Computed values

When randomly placed Sn atoms on Si sites in CoSi2 [Fm-3m] (12.1 per 100 lattice sites, or 18% of the Si sites) is calculated with GGA-PBEsol, the RMS atomic displacement from lattice sites is 0.17 Å and the maximum principal strain relative to the perfect crystal at equal volume, in any cell, ±2 percentage points is 0.7 %.
When randomly placed Ru atoms on Al sites in Ru2Al3 [I4/mmm] (12.0 per 100 lattice sites, or 20% of the Al sites, begun with parallel moments) is calculated with GGA-PBEsol (remark: a cell changed shape, which a film might not allow), the RMS atomic displacement from lattice sites is 0.14 Å and the maximum principal strain relative to the perfect crystal at equal volume, in any cell, ±2 percentage points is 3.8 %.